Calculated properties

With r2SCAN, we obtain for neutral antisite La on the In sublattice (La_In) in La₂Zn₂In in P4/mbm (30-atom simulation cell) an average displacement of first-nearest-neighbor atoms away from the defect site of 0.137 Å and a largest displacement magnitude among host-lattice atoms of 0.140 Å.
With PBEsol+DMFT, we obtain for MnFe₂Al in I4/mmm a largest long-lived d-shell local moment in the paramagnetic state of 2.327 μ_B and a maximum equal-time d-shell moment of 2.788 μ_B.
Calculations on the WCo₂Ni(100) surface in I4/mmm (7.2 Å thin film) with HSE06 (remark: doubtful: it includes the strain energy of another functional's geometry) yield a surface energy of 3.44 J m-2.
With r2SCAN, we obtain for the (0001) surface of Fe2Co2Al in R-3m (12.3 Å film) a surface energy of 2.67 J m-2.
With r2SCAN+SOC, we obtain for a W atom occupying a vanadium lattice site (W_V) in Ti₂V₂GeSi in P4mm (1 of 8 replaced) (remark: doubtful: it includes the strain energy of another functional's geometry) an energy of substitution of 0.62 eV.
Calculations on the YbIn₃(111) surface in Pm3̄m (5.3 Å thin film) with WC (remark: doubtful) yield an electronic density of states near the Fermi level (within about 0.2 eV) of 0.632 states/eV per atom.
Calculations on Y₂ZrIr₃ in P6₃/mmc with PBEsol yield an electronic density of states near the Fermi level (within about 0.4 eV) of 0.620 states/eV per atom, a Voigt–Reuss–Hill shear modulus of 48.01 GPa, a Young's modulus (Voigt–Reuss–Hill average) of 131.5 GPa, a C11 of 271.9 GPa, a C12 of 94.23 GPa and a C13 of 123.1 GPa.
Calculations on the Ti₄RuFe₃(110) surface in P4/mmm (8.4 Å thin film) with PBEsol yield an E_vac − EF of 4.62 eV.